Calculated properties

According to r²SCAN, the fcc Cu Σ5(001) twist GB with Ru solute (substituting for Cu, 1.56 solute atoms per nm²) has a min. Ru-Cu interatomic distance, d_min of 2.62 Å, a Bader partial charge on the Ru solute of -0.14 e and an extra boundary-normal displacement of the grains compared with the clean boundary (positive = expansion) of 0.03 Å.